DFT results

At the r2SCAN+rVV10 level, ThNAt (space group P4/nmm) shows an average volume per atom of 27 Å3/atom.